Computed values

According to PBE, Na2ZrSe3 in C2/m has a ρ of 4.22 g/cm3 and a crystal binding energy relative to isolated atoms of 4.02 eV/atom.
According to r2SCAN, LiPdS in P4/nmm has a formation energy of -0.61 eV/atom.
According to PBE, Ti2Sb in Cmce has a cell volume per atom of 19.1 A^3/atom.
According to PBE, Ba3(PO4)2 in R-3m has a formation energy of -2.87 eV/atom. Experimentally, Ba3(PO4)2 (R-3m) has a formation enthalpy of -992 kcal/mol (298 K).
According to r2SCAN, CuNiO2 in I4_1/amd has a ρ of 6.88 g/cm3, an energy above the convex hull of competing phases of 83 meV atom⁻¹ and a crystal binding energy relative to isolated atoms of 4.44 eV/atom.
According to r2SCAN, Mn3CoGa in P2_13 has a ρ of 7.31 g/cm3, a crystal binding energy relative to isolated atoms of 3.60 eV/atom and a D(E_F) of 0.34 per eV per atom.
According to r²SCAN+U+rVV10, CrRuBr6 in P2/m has a ρ of 4.94 g/cm3 and an energy above the convex hull of competing phases of 5 meV atom⁻¹.
According to r²SCAN+rVV10, Cs2TlBiSb2 in Cmcm has a cell volume per atom of 37.6 A^3/atom.
According to r2SCAN, CaV2O4 in P2_1/m has a formation energy of -2.86 eV/atom.
At the PBE level, CaAlGeH in P3m1 shows a cell volume per atom of 17.9 A^3/atom.
At the PBE+U linear response, Monte Carlo level, α-FeF3 (transition: Néel) shows a linear-response Néel temperature T_N of 411 K. When FeF3 (R-3c) is measured, the Néel temperature is 360 K (rhombohedral).
At the r²SCAN+rVV10 level, Rb4BeP2 in C2/m shows a ρ of 3.06 g/cm3 and a crystal binding energy relative to isolated atoms of 2.48 eV/atom.
At the r2SCAN level, SrSm2BeO5 in I4/mcm (remark: 4f moments left out) shows a magnetic moment of 0.00 μ_B/atom.
At the HSEsol level, Cs3Ag2SnAs3 in P-62m shows a formation energy of -0.36 eV/atom.
At the DD-r²SCANH with spin-orbit coupling level, Ba2CuO2Cl in R-3m shows a calculated VBM–CBM gap of 5.07 eV.
According to HSE06, NaNO2 in Imm2 has a formation energy of -0.85 eV/atom. When it is measured, the formation enthalpy is -359 kJ/mol (rhombic, 298 K).
At the r²SCAN+U level, FeS2O7 in C2 shows a calculated VBM–CBM gap of 3.46 eV.
At the r²SCAN+U level, CoFe2O4 in Imma shows a bipolar energy splitting of 0.00 eV.
According to r2SCAN, TiPt2Zn in I4/mmm has a calculated VBM–CBM gap of 0.00 eV.
According to r2SCAN, GdYH4 in P4/mmm has a ρ of 5.76 g/cm3, an energy above the convex hull of competing phases of 1 meV atom⁻¹, a crystal binding energy relative to isolated atoms of 3.68 eV/atom and a D(E_F) of 0.23 per eV per atom.
According to r²SCAN+U+rVV10, MnRuOBr4 in P2/m has a largest atomic magnetic moment of 4.55 μB, a magnetic polarization J of 0.00 T and an energy of the lowest non-ferromagnetic order relative to the ferromagnetic state of -37 meV per magnetic atom.
At the HSE06 level, Cs2BaP2O7 in R-3m shows a magnetic moment of 0.00 μ_B/atom.
According to r2SCAN, Li3TaO4 in C2/m has a formation energy of -2.65 eV/atom.
At the r²SCAN+rVV10 level, Hf5Si3B in P6_3/mcm shows a ρ of 11.00 g/cm3, an energy above the convex hull of competing phases of 67 meV atom⁻¹, a crystal binding energy relative to isolated atoms of 6.86 eV/atom and a D(E_F) of 0.57 per eV per atom.